At the PET-OMat-S (machine-learned potential) level, In4ScBAs5N [P3m1] shows a lowest optical phonon at the zone centre (negative if imaginary) of -136.5 cm⁻¹.

At the PET-MAD-S 1.6 (machine-learned potential) level, Hf2Zr2C3As [R-3m, no. 166] shows a lowest optical phonon at the zone centre (negative if imaginary) of 79.55 cm⁻¹.

At the PET-MAD-S 1.6 (machine-learned potential) level, W3SeO12 [Pmm2, no. 25] shows a lowest optical phonon at the zone centre (negative if imaginary) of -131.5 cm⁻¹.

According to PET-OMat-S (machine-learned potential), Fe2AsSb [Amm2, no. 38] has a lowest optical phonon at the zone centre (negative if imaginary) of 46.05 cm⁻¹.

At the PET-OMat-S (machine-learned potential) level, Sn3Si4C5Ge2 [Cm, no. 8] shows a lowest optical phonon at the zone centre (negative if imaginary) of -85.91 cm⁻¹.

At the PBEsol level, cadmium beryllium telluride (CdBe3Te4) [Cm, no. 8] shows a lowest optical phonon at the zone centre (negative if imaginary) of 36.21 cm⁻¹, a mean electronic relative permittivity of 7.846 and a long-wavelength refractive index (mean over directions) of 2.801.

At the PBE level, potassium mercury titanium telluride (K2HgTiTe4) [I-42m, no. 121] (under biaxial strain of -3% in the (001) plane) shows a lowest optical phonon at the zone centre (negative if imaginary) of 30.46 cm⁻¹.

At the PET-OMat-S (machine-learned potential) level, hexagonal close-packed rhenium (ε = +1.6% along [1-100], all other strain components zero) shows a lowest optical phonon at the zone centre (negative if imaginary) of 103.9 cm⁻¹.

At the PET-OMat-S (machine-learned potential) level, tantalum tungsten aluminum carbide (Ta3W3Al2C4) [P-3m1, no. 164] shows a lowest optical phonon at the zone centre (negative if imaginary) of 45.23 cm⁻¹.

At the PBE+D3(BJ) level, Cd2PI [R3m, no. 160] (under biaxial strain of -1.5% in the (0001) plane) shows a lowest optical phonon at the zone centre (negative if imaginary) of 32.21 cm⁻¹.

At the LDA level, Pd2AuHg intermetallic [Fm-3m, no. 225] shows a lowest optical phonon at the zone centre (negative if imaginary) of 117.9 cm⁻¹.

At the rev-vdW-DF2 level, MoSeTe [P-6m2, no. 187] (under biaxial strain of +3.6% in the (0001) plane) shows a lowest optical phonon at the zone centre (negative if imaginary) of 23.64 cm⁻¹.

At the PET-OMat-S (machine-learned potential) level, WMoN2 [P63/mmc] (+1.5% biaxial strain in the (0001) plane, other dimensions held) shows a lowest optical phonon at the zone centre (negative if imaginary) of 71.31 cm⁻¹.

According to SevenNet-l3i5 (machine-learned potential), rhombohedral Al4C3 [R-3m] (+3.6% biaxial strain in the (11-20) plane) has a lowest optical phonon at the zone centre (negative if imaginary) of 167.3 cm⁻¹.

According to PBEsol, PdTe2 [P-3m1] (+2% uniaxial strain along [1-100], other dimensions held) has a lowest optical phonon at the zone centre (negative if imaginary) of 76.44 cm⁻¹.

At the PBE+U+D3(BJ)-ATM level, magnesium zinc oxide (MgZnO2) [R-3m, no. 166] shows a lowest optical phonon at the zone centre (negative if imaginary) of 164.7 cm⁻¹ and a mean electronic relative permittivity of 4.025.